DFT results

Experiment gives FePt (P4/mmm) a band gap of 0 eV (metallic, no gap). Within HSE06, FePt (I41/amd, no. 141) is found to have a calculated band gap of 0.00 eV.
CrSe6Ti3 (R-3, no. 148) was studied in r²SCAN, where its plasma frequency equals 1.92 eV, its Fermi velocity vF (rms) equals 2.50 ×10⁵ m/s, its ρ0λ product equals 34.9 ×10⁻¹⁶ Ω m², its minimum plasma frequency equals 0.90 eV, its ωp,max equals 2.26 eV and its electrical resistivity times electron mean free path (ρ·λ) for transport along the best axis equals 25.5 ×10⁻¹⁶ Ω m².
Within r2SCAN+rVV10, C16H36Ag2N4O5 (C2, no. 5) is found to have an effective mass of holes in the b direction of 2.3 m_0.
AgSeSnTe (R-3m, no. 166) was studied in r2SCAN+rVV10, where its ρλ along the worst axis equals 46.2 ×10⁻¹⁶ Ω m².
LaPtZn2Al (Imm2) was studied in r²SCAN, where its shear modulus μ equals 27.0 GPa, its Young modulus equals 73.8 GPa, its negative ratio of transverse to axial strain equals 0.37, its volumetric mass density equals 8.32 g/cc, its bulk modulus B equals 93.0 GPa and its universal anisotropy index A^U equals 1.2.
Within r2SCAN+rVV10, CaHIO (C2/m, no. 12) is found to have an O 2p orbital occupancy per atom of 5.2, an O 2p-band center vs. VBM (occupied states) of -3.16 eV, a H 1s orbital occupancy per atom of 0.3, a H 1s-band center vs. VBM (occupied states) of -5.84 eV, an I 5p orbital occupancy per atom of 5.7 and an I 5p-band center vs. VBM (occupied states) of -1.35 eV.
Ir2RhSi2 (P-3m1, no. 164) was studied in r²SCAN, where its ⟨V_Bader⟩(Rh) equals 15.2 Å3, its ⟨V_Bader⟩(Ir) equals 19.7 Å3 and its ⟨V_Bader⟩(Si) equals 7.7 Å3.
Cl6MgZr (P-31c, no. 163) was studied in r2SCAN+rVV10 shifted to the HSE06 gap, where its direct absorption onset at α = 1 μm⁻¹ equals 4.89 eV, its calculated absorption edge offset above Eg equals 0.03 eV, its direct absorption onset at α = 10 μm⁻¹ equals 5.02 eV, its optical absorption coefficient for vertical transitions at a wavelength of 589 nm equals 0.00 per μm and its maximum theoretical PV efficiency for a 0.5-micrometer-thick absorber (direct absorption only) equals 0.0 %.
CdZnO2 (Cm) was studied in r²SCAN, where its average net Bader charge per Cd atom equals 1.23 e, its average net Bader charge per Zn atom equals 1.27 e and its average net Bader charge per O atom equals -1.25 e.
Within r²SCAN, Ba8Hf3O24Sb4 (I4/mmm, no. 139) is found to have a Ba 5p orbital occupancy per atom of 5.9, a Ba 5p-band center vs. VBM (occupied states) of -10.32 eV, a Hf 5d orbital occupancy per atom of 1.8, a Hf 5d-band center vs. VBM (occupied states) of -3.11 eV, a Sb 5s orbital occupancy per atom of 0.7 and a Sb 5s-band center vs. VBM (occupied states) of -7.54 eV.
CrPt2Rh (P4/mmm, no. 123) was studied in r²SCAN, where its unscreened intraband plasma energy equals 6.63 eV, its plasmonic quality factor −ε1/ε2 at 633 nm equals 0.21, its solar-weighted absorptance of an optically thick sample equals 30 %, its light transmittance τv of a 10 nm layer equals 13 % and its average interband ε₂ between 800 and 2500 nm equals 40.
Within r²SCAN, Co5TaTi6 (Immm, no. 71) is found to have an electronic density of states N(EF) with SO coupling of 0.58 per eV per atom and an atomisation energy per atom including spin-orbit effects of 5.13 eV per atom.
AgK2Pd3 (R-3m, no. 166) was studied in r²SCAN, where its E_form equals -0.09 eV per atom.
Dy2K2NpSe6 (C2/m, no. 12) was studied in r2SCAN+rVV10, where its Se 4p orbital occupancy per atom equals 4.7 and its Se 4p-band center vs. VBM (occupied states) equals -1.52 eV.
IrPd3Sn4 (Pm, no. 6) was studied in r²SCAN, where its shear modulus μ equals 44.1 GPa, its Young modulus equals 118 GPa, its negative ratio of transverse to axial strain equals 0.34, its volumetric mass density equals 10.6 g/cc, its bulk modulus B equals 119 GPa and its universal anisotropy index A^U equals 2.2.
Within r2SCAN+rVV10, Ca2S6Tl2U (C2/m, no. 12) is found to have a conduction-band density-of-states effective mass of 24 m_0, an effective density of states in the conduction band at 300 K of 3e+21 per cm³, an energy separation between the two lowest conduction bands of 0.21 eV, a hole effective mass mp* of 1.4 m_0, a hole DOS mass mdh of 3.1 m_0 and a 300 K effective density of valence-band states NV of 1.3e+20 per cm³.